DFT results

| compound | symmetry | system | theory | remark | result | experiment |
|---|---|---|---|---|---|---|
| AlBN$_2$ | P3m1, #156 | uniaxial [11$\bar{2}$0] strain of -3%, laterally clamped | DFT (PBEsol) | - | hole eff. mass (directional harmonic avg.) 0.863 m₀; strain energy 11.62 meV per atom; σ$_{uniaxial}$ (tensile > 0) -14.63 GPa | - |
| 2H-CuScO$_2$ | - | at 3 GPa | DFT (PBE) | doubtful | hole eff. mass (directional harmonic avg.) 2.019 m₀ | - |
| GaAlN2 | Cm | +1% uniaxial strain along [010] | PBEsol+D3(BJ) | - | hole eff. mass (directional harmonic avg.) 0.594 m₀ | - |
| GaBP$_2$ | P3m1, #156 | - | DFT (PBEsol) | doubtful: the gap is so narrow that the bands may be inverted | hole eff. mass (directional harmonic avg.) 0.321 m₀ | - |
| GaAl7N8 | P3m1 | - | GLLB-SC | - | hole eff. mass (directional harmonic avg.) 0.970 m₀ | - |
| ordered Hf$_{0.5}$Zr$_{0.5}$O$_2$ | I4$_1$/a, #88 | uniaxial [001] strain of +1.5%, laterally clamped | r2SCAN meta-GGA | - | hole eff. mass (directional harmonic avg.) 1.309 m₀; strain energy 2.069 meV per atom; σ$_{uniaxial}$ (tensile > 0) 4.317 GPa | - |
| ordered Ti$_{1.5}$Hf$_{1.5}$N$_4$ | Imm2, #44 | - | DFT (PBE) | - | hole eff. mass (directional harmonic avg.) 0.718 m₀ | - |
| Zn$_6$SSe$_5$ | Cm, #8 | - | r2SCAN meta-GGA | - | hole eff. mass (directional harmonic avg.) 0.299 m₀ | - |
| AsI$_3$ | R$\bar{3}$, #148 | - | r²SCAN+D3(BJ) | doubtful | hole eff. mass (directional harmonic avg.) 1.329 m₀ | - |
| open-framework Si (Si24) | - | -3% (100) biaxial strain | r²SCAN+rVV10 | - | hole eff. mass (directional harmonic avg.) 0.295 m₀; strain energy 25.95 meV per atom; average in-plane stress (tensile positive) -6.616 GPa | unstrained Si (Fd-3m): hole mass 0.52 m_e (density-of-states, heavy and light bands, split-off band excluded) |
| Al2NP | P-4m2 | - | r2SCAN meta-GGA | - | hole eff. mass (directional harmonic avg.) 0.486 m₀; shear modulus (VRH average) 72.12 GPa; VRH-averaged elastic modulus E 183.2 GPa; C11 252.0 GPa; C12 67.11 GPa | - |
| HfMgK$_2$O$_4$ | C2/m, #12 | uniaxial [001] strain of +2%, laterally clamped | DFT (PBEsol) | doubtful | hole eff. mass (directional harmonic avg.) 2.012 m₀ | - |
| Zn$_2$CaP$_2$ | P$\bar{3}$m1, #164 | -1.5% (11$\bar{2}$0) biaxial strain | PBE+D3 | - | hole eff. mass (directional harmonic avg.) 0.231 m₀; strain energy 4.097 meV per atom; average in-plane stress (tensile positive) -2.428 GPa | - |
| ScGe$_2$SbTe$_5$ | P3m1, #156 | - | DFT-LDA | - | hole eff. mass (directional harmonic avg.) 0.142 m₀ | - |
| ilmenite-type NiMnO$_3$ | R$\bar{3}$, #148 | (11$\bar{2}$0) in-plane biaxial strain of -2.4%, no out-of-plane cell relaxation | DFT (PBEsol) | doubtful | hole eff. mass (directional harmonic avg.) 1.254 m₀ | - |
| ordered Sc$_{0.5}$Al$_{0.5}$N | R$\bar{3}$m, #166 | - | DFT (PBE) | - | hole eff. mass (directional harmonic avg.) 0.473 m₀ | - |